Calculated properties

compound; system; theory; remark; result
single Si vacancy in the near-interface region of HfO2 on (001)-oriented Si; 3.1 Å into the Si from interface 1, the upper (001) face of Si against HfO2, at a site bonded to 4 Si, Fermi level at the VBM of Si, against Si; hybrid DFT (HSE06); "one site in one model; includes a wider rearrangement of the stack; not checked against measurements"; ΔH_f (q = 0) 3.37 eV
molecular N2 at an interstitial site in a-In-Ga-O (In:Ga atomic ratio 1:1); site beside a cavity, molecular N2 when q = 0, no metal–N bond at either end, n-type limit with E_F at the CBM, vs. N2 gas; HSE06 (relaxed in HSE06); "a learned potential made the glass; not checked against measurements; without dispersion; one site in one model"; charged-state formation energy (q = 0) 1.19 eV
adsorbed BF on W(110); -; optB88-vdW//rev-vdW-DF2; the same calculation in rev-vdW-DF2 missed its lab check; formation energy referenced to gas-phase BH3, HF and H2 -2.74 eV
CCCCC/C54-TiSi2(111) (Si-terminated); -; r2SCAN+rVV10//rev-vdW-DF2; the same calculation in rev-vdW-DF2 missed its lab check; formation energy relative to CH4(g) and H2(g) 9.18 eV
F occupying the oxygen site in amorphous 2:2:1 In-Ga-Zn oxide; O site originally coordinated by two Ga (1.87, 1.90 Å) and one In (2.33 Å), Fermi level at the CBM, referenced to ½F2 and ½O2; HSE06 (relaxed in HSE06); "a learned potential made the glass; not checked against measurements; one site in one model"; "charged-state formation energy (q = +1) -0.81 eV; charged-state formation energy (q = -1) 1.20 eV"
atomic Ru adsorbed on Ru(10-15); -; r2SCAN+rVV10//rev-vdW-DF2; the same calculation in rev-vdW-DF2 missed its lab check; formation energy, Ru(s) reference 0.42 eV
interstitial O in amorphous In-Ga-Zn oxide (In:Ga:Zn = 5:1:3); at a site where it rests at charge 0 as a peroxide ion, with O bonded to In at 2.15 Å, In at 2.15 Å, Ga at 2.33 Å, and O bonded to Ga at 1.91 Å, In at 2.51 Å, Fermi level at the conduction band minimum, against ½O2; hybrid DFT (HSE06); "a learned potential made the glass; not checked against measurements, and a related check on crystals missed; a single hole may be bound too weakly; one site in one model"; charged-state formation energy (q = -1) 0.42 eV
CH3CH(CH2)NCH on the Al/Co-terminated (110) surface of CoAl; -; optB88-vdW//rev-vdW-DF2; the same calculation in rev-vdW-DF2 missed its lab check; formation energy referenced to gas-phase CH4, NH3 and H2 2.89 eV
molecular N2 at an interstitial site in a-In-Ga-O (In:Ga atomic ratio 1:5); site beside a cavity, molecular N2 when q = 0, no metal–N bond at either end, n-type limit with E_F at the CBM, vs. N2 gas; hybrid DFT (HSE06); "a learned potential made the glass; not checked against measurements; without dispersion; one site in one model"; charged-state formation energy (q = 0) 0.87 eV
F on O's site in amorphous In-Ga-Zn oxide (In:Ga:Zn = 2:3:1); at an O site originally bonded to Ga at 1.91 Å, Zn at 1.95 Å, Zn at 1.98 Å, In at 2.20 Å, Fermi level at the conduction band minimum, against ½F2 and ½O2; DD-PBE0; "a learned potential made the glass; not checked against measurements; one site in one model; a lower form of another sort isn't counted"; charged-state formation energy (q = +1) 0.61 eV
F occupying the oxygen site in amorphous 1:3:6 In-Ga-Zn oxide; averaged over 3 sites with the defect anion coordinated by 1 Ga and 2 Zn, E_F at the CBM, referenced to ½F2 and ½O2; hybrid DFT (HSE06); "a learned potential made the glass; not checked against measurements; some of its traps are shallow in r2SCAN, and may ionise in a larger cell"; charged-state formation energy (q = -1) 0.69 eV
cyclo-CH2CH2CH2CH2CH2CH adsorbed on Rh(211); -; r2SCAN+rVV10//rev-vdW-DF2; "the same calculation in rev-vdW-DF2 missed its lab check; the slab's lower magnetic state isn't used"; formation energy relative to CH4(g) and H2(g) 3.73 eV
O vacancy near the amorphous HfO2/amorphous InGaZn4O7 interface; 2.0 Å deep in a-InGaZn4O7 from interface 2, bonded to 1 Ga, 1 In and 2 Zn, for E_F at the valence band edge of a-InGaZn4O7 and O2 molecules as the reservoir; HISS; "one site in one model; the defect moves or rebonds away from this site; includes a wider rearrangement of the stack; a lower structure may be missing; not checked against measurements"; ΔH_f (q = +2) -2.85 eV
AlH2(N(CH3)3) adsorbed on Al/Ni-terminated NiAl(110); -; r2SCAN+rVV10//rev-vdW-DF2; the same calculation in rev-vdW-DF2 missed its lab check; formation energy w.r.t. Al(s) + CH4(g) + NH3(g) + H2(g) 0.87 eV
surface-bound Mo(PF3)2 on (001)-oriented, Mo/N-terminated beta-phase Mo2N; -; RPBE//rev-vdW-DF2; "the same calculation in rev-vdW-DF2 missed its lab check; some starts fell apart, so it may be short-lived"; formation energy w.r.t. Mo(s) + HF(g) + PH3(g) + H2(g) -1.91 eV
Ni(CH2CHCH2)/NiSi(010) (Ni/Si-terminated, axis convention b < a < c); -; r2SCAN+rVV10//rev-vdW-DF2; the same calculation in rev-vdW-DF2 missed its lab check; formation energy (reference species: Ni(s), CH4(g), H2(g)) 1.24 eV